Computed values

## amorphous silicon oxycarbide with 9% C and no H (modelled as Si42C10O64), reaction Si-C + H2 → Si-H + H-C of one molecule with one Si-C bond, at one 1.92 Å bond picked as typical, with the attacked Si bonded to 2 O and 2 C, and the leaving C to 4 Si at angles of 100°, 110° and 113° to the bond, with the molecule beside it, before it reacts
r2SCAN+rVV10 results
remark: the glass is a bond-switching model
Si–C distance for the scissile bond (attacked to departing atom): 1.95 angstrom
Si(attacked)–H(attacking, from the molecule) distance: 2.47 angstrom
H(attacking)–H(transferred) distance: 0.74 angstrom
d(C_leaving–H_transferred): 2.52 angstrom

## free-standing ZrO2 slab (parent phase: polar orthorhombic Pca21, orientation: (111), cation layers: 8), polar axis c, with 4 × (O replaced by 2 F) on each face per 46 Å² cell
PBEsol on r2SCAN+rVV10 geometries results
remark: not checked against measurements; includes the effect of the field from its faces' net charge
surface excess energy per unit area, averaged over the top and bottom surfaces and referenced to the crystal and free HF and H2O at 0 K: -0.750 J/m2
energy with respect to the bulk monoclinic (P21/c) phase and isolated HF and H2O molecules at 0 K: -81.6 meV per cation
energy of the exchange reaction between the bare film and HF, evolving H2O, per O replaced by 2 F (negative if exothermic): -1.519 eV

## 4H-SiC [P63mc], I on C's site, 4H polytype, hexagonal (h) C site, charge +3
PBEsol results
remark: from a small supercell, whose images affect the defect strongly
smallest eigenvalue of the on-site force-constant matrix of I: 18.7 eV/Å²
intermediate principal value of the onsite force-constant tensor Φii of the iodine atom: 18.9 eV/Å²
on-site force constant of I along the stiffest direction: 18.9 eV/Å²

## TiN [Fm-3m], B step (close-packed, with a triangular microfacet) on the N-ended (111) surface, unreconstructed, one layer high, from the vicinal (553) surface with terraces 11.2 Å wide, lowest-energy edge termination in PBEsol at midway chemical potentials, whose least coordinated atom is N with 3 neighbours, with 0.67 fewer N atoms per period than the crystal and its terraces would have, for the N atom with 4 neighbours within 2.53 Å
PBEsol results
outward relaxation perpendicular to the vicinal surface relative to the bulk-terminated position: -0.15 angstrom
mean bond strain with respect to the bulk crystal: -4.1 %